At the transition-state theory on optB88-vdW//r²SCAN+rVV10 level, the reaction Hf(OtBu)4 → C16H35HfO4* + H* (by C-H scission; Hf(OtBu)4 = tetrakis(tert-butoxo)hafnium) at a full inhibitor layer of pyridine (bound by pyridine → C5H4N* + ½ H2; 4.7 per nm²) on bare W(110) slab (1.48 nm² periodic slab, gas held at 10 Pa) (remark: not checked against measurements; the inhibitors move aside, over an unknown barrier; with estimated vibrations) shows an Arrhenius Ea of the reaction from the adsorbed state at 250 °C of 2.95 eV, a base-10 logarithm of the unimolecular rate constant from the adsorbed state in s⁻¹ at 250 °C of -18.7, a common logarithm of the rate coefficient for the reverse process (per second) at 250 °C of 9.7 and a log10 of the reaction probability per impingement at T = 250 °C of -28.7.

According to HSE06-D3(BJ)//r²SCAN+rVV10, the reaction SiH2(g) → SiH2* (addition to dangling bonds; the Si atom bridges the two sites) at two neighbouring atoms of a step's edge (bare Si and bare Si) on otherwise H-covered Si(001)-2×1 with unrebonded SB steps (4.73 nm² cell) (remark: r2SCAN+rVV10 missed its lab check on barriers; a barrierless path may exist; a spin crossing wasn't calculated; a structure isn't fully relaxed) has a ΔE‡ measured from the infinitely separated reactants of -2.75 eV.